DFT results

Compound  Symmetry  Functional  Remark  Result
GaB5P6  P31m  r2SCAN  -  direction-averaged hole mass mh (harmonic mean) 0.321 m_e; highest Γ-point phonon frequency of the simulation cell 799.3 cm^-1; mixing enthalpy with respect to P63mc GaP and P63mc BP 106.9 meV/atom
Cl₆FrRu  R-3, no. 148  PBEsol  not the ground state  direction-averaged hole mass mh (harmonic mean) 3.019 m_e; GH 3.89 GPa; isotropic Young's modulus in the Voigt–Reuss–Hill (VRH) scheme 10.30 GPa; elastic stiffness constant C11 15.91 GPa; elastic stiffness constant C12 6.73 GPa; elastic stiffness constant C13 4.49 GPa
AgAu₃Br₃I  Cm, no. 8  PBEsol  doubtful  direction-averaged hole mass mh (harmonic mean) 1.338 m_e
Ca₈N₄Se  F-43m, no. 216  PBEsol  -  direction-averaged hole mass mh (harmonic mean) 0.981 m_e; GH 11.35 GPa; isotropic Young's modulus in the Voigt–Reuss–Hill (VRH) scheme 31.75 GPa; elastic stiffness constant C11 58.18 GPa; elastic stiffness constant C12 49.66 GPa; elastic stiffness constant C44 21.32 GPa